DFT results

FrLaMnSe3 (space group Cmcm, #63) was studied in r²SCAN+rVV10, where its electron effective mass along c equals 1.3 m₀, its electron effective mass along the a axis equals 3.3 m₀ and its m_e*[010] equals 17 m₀.

Within r²SCAN+rVV10, C18H16CoN6O2S2 (space group P-1, #2) is found to have an electron effective mass at 5° from [1−1−1] of 28 m₀.

Within r²SCAN+rVV10, AuSbS2 (space group R-3m, #166) is found to have an electron eff. mass (ab plane) of 0.20 m₀ and an electron effective mass along c of 1.9 m₀.

RbGdCdSe3 (space group Cmcm, #63) was studied in r²SCAN+rVV10, where its electron effective mass along c equals 19 m₀ and its electron effective mass along the a axis equals 29 m₀.

Within r2SCAN, Ba2PtSnO6 (space group R-3m) is found to have an electron eff. mass (ab plane) of 0.61 m₀ and an electron effective mass along c of 7.0 m₀.

Within r²SCAN+rVV10, PbTcI6 (space group C2/m, #12) is found to have a m_e*[010] of 5.1 m₀, an electron mass 11° off the c-axis of 6.1 m₀ and an electron effective mass at 11° from the normal to the bc plane of 9.0 m₀.

Sr2CaSnH2 (space group Cmcm, #63) was studied in r²SCAN+rVV10, where its electron effective mass along c equals 0.13 m₀, its m_e*[010] equals 0.51 m₀ and its electron effective mass along the a axis equals 0.65 m₀.

Within r²SCAN+U, V(SeO3)2 (space group P2_1/c, #14) is found to have an electron mass 2° off the a-axis of 1.5 m₀, an electron effective mass along a direction 2° from the reciprocal axis c* of 2.7 m₀ and a m_e*[010] of 3.3 m₀.

Within r2SCAN, MgO (space group P4_2/mnm, #136) is found to have an electron eff. mass (ab plane) of 0.38 m₀ and an electron effective mass along c of 0.40 m₀.

Within r²SCAN+U, V4O7F5 (space group P1, #1) is found to have an effective mass of electrons in the [110] direction of 0.62 m₀ and an electron effective mass at 2° from [101] of 27 m₀.

La(OH)2I (space group P21/m) was studied in r2SCAN, where its m_e*[010] equals 1.4 m₀, its electron effective mass along a direction 15° from the reciprocal axis c* equals 2.5 m₀ and its electron mass 15° off the a-axis equals 10 m₀.

Within r²SCAN+rVV10, Cs3Nb2S11 (space group P21/c) is found to have an electron mass 3° off the a-axis of 3.6 m₀, a m_e*[010] of 8.4 m₀ and an electron effective mass along a direction 3° from the reciprocal axis c* of 15 m₀.